We ran PET-OMAD-S (machine-learned potential) on CuV2 (Fmmm) and found that its cell volume per atom is 12.3 Å³/atom. We ran PBEsol on Ag2BeS4Sn (I-4) and found that its bulk modulus K is 71 GPa. We ran PET-OMAD-S (machine-learned potential) on neutral V_{Ge} (next to 2 S, 2 Se and 2 Te) in Ge6SSeTe4 (Pm) (24-atom cell, from the pure elements) and found that its energy of formation is 0.05 eV. We ran r2SCAN+rVV10 on a (110)-oriented AlMgNbRu surface (F-43m) (13.3 Å film) and found that its vacuum work function is 4.27 eV. When P substituting for N in Ti3InN (Pm-3m) (1 in 8) is calculated with HSE06, the computed electronic gap between occupied and empty levels is 0.000 eV. We ran HSE06 on Cu2MgSe2 (R-3m) and found that its computed min. direct gap is 1.332 eV. We ran r2SCAN+SOC on a (110)-oriented BiCuF2S surface (Cmcm) (14.7 Å film) (remark: doubtful: it includes the strain energy of another functional's geometry) and found that its surface energy σ is 0.28 J/m². We ran r²SCAN on a (110)-oriented GeRhY surface (Pnma) (7.2 Å film) and found that its vacuum work function is 3.66 eV. When CoNi2Ga3 (P4/mmm) is calculated with r²SCAN, the unit-cell parameter a is 2.815 Å, the c is 8.925 Å, the ρ is 9.051 g/cm³, the mean nearest-neighbour (NN) spacing is 2.480 Å and the shortest interatomic contact is 2.473 Å. We ran PBEsol on Ni_{Cu} in stannite CdCu2SnTe4 (1 in 8) (remark: doubtful) and found that its net μ_spin per cell is 0.241 Bohr magnetons and its largest atomic spin magnetic moment is 0.126 Bohr magnetons. When ordered LiBiSe0.5S0.5 (Pm) is calculated with PBEsol, the energy of mixing ΔE_mix (reference states: LiBiS and LiBiSe, both in space group P21/m) is 0.751 meV/atom. When the (100) surface of RhAg2Zn5 (I4/mmm) (7.8 Å film) is calculated with LDA (remark: doubtful: it includes the strain energy of another functional's geometry), the surface energy σ is 1.78 J/m².